Computed values

Task: estimate the r2SCAN+rVV10 result for a Pca2_1 HfO2 (111) slab in vacuum (5 cation layers) (P ∥ c, 1 NH3(ads) per face, 45 Å² cell) (remark: not checked against measurements; includes the effect of the field from its faces' net charge).
Answer: half the slab's total excess 2D stress along the 7.11 Å lattice vector (tensile positive) 2.30 N/m, surface excess stress per side of the slab, at right angles to the 7.11 Å cell axis (negative if compressive) 1.85 N/m and absolute in-plane excess shear stress per surface parallel to the 7.11 Å cell edge 0.25 N/m